r2SCAN predicts that Sc3CoNi2 [Cmmm] has a formation energy from the elements of -0.42 eV atom⁻¹.
r2SCAN gives Er4RhIn [F-43m] a C11 of 118 GPa, a C12 of 45.8 GPa and a C44 of 35.6 GPa.
r2SCAN+rVV10 gives Cs2Dy2HfS6 [C2/m] an average electron effective mass of 0.64 m₀.
r2SCAN predicts that Hf2TiRh3 [P-3m1] has a V/N of 16.4 A^3/atom.
r2SCAN+SOC predicts that CaAsF5 [P2_1/c] has a hole-band spin splitting of 0.00 meV, a valence-band spin-splitting coefficient α of 0.00 eV Å, a conduction-band spin splitting of 0.00 meV and a spin-splitting coefficient αCB of 0.00 eV Å.
r2SCAN predicts that SrCaSn6 [R-3m] has a Sn 5s orbital occupancy per atom of 1.7, an EF-referenced center of mass of the occupied Sn 5s partial DOS of -6.81 eV, a Sn 5p orbital occupancy per atom of 2.7 and an EF-referenced center of mass of the occupied Sn 5p partial DOS of -2.70 eV.
r2SCAN+rVV10 shifted to the HSE06 gap predicts that Cs5Tc2N6 [C2/c] has a computed excess of the optical onset over the energy gap of 0.03 eV, an absorption threshold for vertical transitions at α = 10 μm⁻¹ of 3.10 eV, an absorption coefficient at 589 nm from direct transitions of 0.76 per μm and a photovoltaic efficiency limit of a 0.5 μm film from direct optical transitions of 14.2 %.
r2SCAN+rVV10 predicts that PbSnTe2 [R-3m] has a dE_g/dP of -55.2 meV/GPa, a computed band gap volume deformation potential of 2.53 eV, a computed change in the smallest direct energy gap per unit volumetric strain of 2.65 eV and a modulus of hydrostatic compression of 45.8 GPa.
r2SCAN gives Ti2V3Mo4 [P-3m1] a first-neighbor distance r(V–Mo) of 2.52 Å, a shortest Mo–Mo bond length of 2.54 Å and a first-neighbor distance r(Ti–Mo) of 2.65 Å.
r2SCAN gives RhPd3Sn4 [Pm] a Rh 4d orbital occupancy per atom of 8.5, an EF-referenced center of mass of the occupied Rh 4d partial DOS of -2.47 eV, a Pd 4d orbital occupancy per atom of 9.3, an EF-referenced center of mass of the occupied Pd 4d partial DOS of -3.53 eV, a Sn 5s orbital occupancy per atom of 1.4 and an EF-referenced center of mass of the occupied Sn 5s partial DOS of -7.59 eV.
r2SCAN predicts that Zr3PtS [Cmcm] has a plasma frequency of 3.33 eV, a r.m.s. Fermi speed of 3.41 ×10⁵ m/s, an electrical resistivity times electron MFP of 16.4 ×10⁻¹⁶ Ω m², a minimum plasma frequency of 2.85 eV, a highest plasma frequency ωp in any direction of 4.04 eV and a ρλ product along the best axis of 12.6 ×10⁻¹⁶ Ω m².
r2SCAN predicts that Ba2NiAuN [P4/mmm] has a ⟨V_Bader⟩(Ba) of 25.6 Å3, a ⟨V_Bader⟩(Ni) of 19.1 Å3, a ⟨V_Bader⟩(Au) of 33.5 Å3 and a ⟨V_Bader⟩(N) of 14.4 Å3.
r2SCAN predicts that Cu14InGa [P4/mmm] has a Cu 3d orbital occupancy per atom of 9.8, an EF-referenced center of mass of the occupied Cu 3d partial DOS of -3.16 eV, an In 5s orbital occupancy per atom of 1.3, an EF-referenced center of mass of the occupied In 5s partial DOS of -6.70 eV, an In 5p orbital occupancy per atom of 2.8 and an EF-referenced center of mass of the occupied In 5p partial DOS of -4.16 eV.
r2SCAN gives double perovskite Sr2ZnUO6 an E above hull of 35 meV atom⁻¹, a cohesive energy of 5.77 eV atom⁻¹, a ρ_calc of 6.89 g/cm3 and a formation enthalpy with spin-orbit coupling of -3.040 eV atom⁻¹.
r2SCAN predicts that CaY2CuAu2In3 [Amm2] has a DOS(EF) (with SOC) of 0.45 per eV per atom.
r2SCAN+rVV10 predicts that LaZn2Sb2 [P-3m1] has a plasma frequency of 3.79 eV, a r.m.s. Fermi speed of 6.60 ×10⁵ m/s, an electrical resistivity times electron MFP of 23.6 ×10⁻¹⁶ Ω m², a minimum plasma frequency of 1.28 eV, a highest plasma frequency ωp in any direction of 4.55 eV and a ρλ product along the best axis of 16.6 ×10⁻¹⁶ Ω m².